DFT results

| formula | system | theory | ¹⁴N isotropic hyperfine coupling constant [MHz] | nitrogen-14 anisotropic hyperfine parameter (A∥ − a)/2 [MHz] | ¹⁴N quadrupole coupling constant e²qQ/h [MHz] | site spin magnetisation (Voronoi-cell integration) [electrons] |
|---|---|---|---|---|---|---|
| beta-silicon nitride | Mg-for-Si substitution, charge -1, spin 1/2, about Cs symmetry, nucleus: N with 2 Si at 1.74 Å and 1 Mg at 2.01 Å, with the most spin | PBEsol on HSE06 geometries | 13.5 | 26.1 | 3.32 | 0.543 |